Computed values

When the trigonal SrYAu2Zn2 (11-20) surface (#164) (film 9.1 angstroms in thickness) is calculated with vdW-DF2 (remark: doubtful), the density of states N(E) averaged over approximately EF ± 0.2 eV is 0.820 states/eV per atom.
When the (100) surface of CaCo2BP (I4mm) (5.4 Å film) is calculated with DFT-PBEsol, the density of states N(E) averaged over approximately EF ± 0.2 eV is 0.596 states/eV per atom.
When the cubic CaIrP (001) surface (#198) (film 9.2 angstroms in thickness) is calculated with DFT-r2SCAN, the density of states N(E) averaged over approximately EF ± 0.2 eV is 0.543 states/eV per atom.
When the monoclinic Co2PtNi8 (001) surface (#12) (film 10.7 angstroms in thickness) is calculated with HISS (remark: doubtful: the cells may be in different spin or electronic states, so their differences needn't come from the stated change), the density of states N(E) averaged over approximately EF ± 0.2 eV is 0.240 states/eV per atom, the DOS spin polarization near EF is -10.91 % and the highest spin moment of any atom is 2.374 μB.
We ran DFT-PBEsol on the monoclinic Pd2Au2Ag3 (100) surface (#12) (film 8.8 angstroms in thickness) and found that its density of states N(E) averaged over approximately EF ± 0.2 eV is 0.309 states/eV per atom.
When the (001) surface of FeCoNi (Pnma) (7.4 Å film) is calculated with HISS, the density of states N(E) averaged over approximately EF ± 0.2 eV is 0.129 states/eV per atom, the DOS spin polarization near EF is 53.04 % and the highest spin moment of any atom is 3.370 μB.
We ran DFT-r2SCAN on the orthorhombic Sc3Se2S (100) surface (#71) (film 5.6 angstroms in thickness) and found that its density of states N(E) averaged over approximately EF ± 0.2 eV is 0.563 states/eV per atom.
We ran DFT-PBEsol on the Heusler UNi2In (110) surface (film 9.0 angstroms in thickness) and found that its density of states N(E) averaged over approximately EF ± 0.2 eV is 1.858 states/eV per atom, its DOS spin polarization near EF is 57.45 % and its highest spin moment of any atom is 1.915 μB.
We ran DFT-PBEsol on the orthorhombic La3NiSi3 (010) surface (#44) (film 4.3 angstroms in thickness) and found that its density of states N(E) averaged over approximately EF ± 0.2 eV is 1.079 states/eV per atom.
We ran DFT-HSE06 on the rhombohedral VPd2Au (11-20) surface (#160) (film 6.9 angstroms in thickness) and found that its density of states N(E) averaged over approximately EF ± 0.2 eV is 0.407 states/eV per atom.
We ran OFR2 on rhombohedral SrNiAl2 (#166) and found that its density of states N(E) averaged over approximately EF ± 0.2 eV is 0.754 states/eV per atom and its average Fermi velocity is 3.889 10⁵ m/s.
When the AlB2-type VB2 (10-11) surface (film 11.7 angstroms in thickness) is calculated with DFT-PBEsol, the density of states N(E) averaged over approximately EF ± 0.2 eV is 0.354 states/eV per atom.